First-principles data

With r2SCAN + T-matrix and Boltzmann transport, we obtain for In_C in 4H-SiC (4H polytype, hexagonal (h) C site, charge +2, 3 unpaired electrons, no free-carrier scattering, averaged over directions) (remark: this method missed its lab check on dopants that give free carriers; the defect's scattering is probably a little low; leaves out scattering by the defect's spin or reorientation) a concentration of defects at which the phonon thermal conductivity at 300 K falls by 10% of 2.7e+18 cm^-3 and a concentration of defects at which the phonon thermal conductivity at 300 K falls by 50% of 4e+19 cm^-3.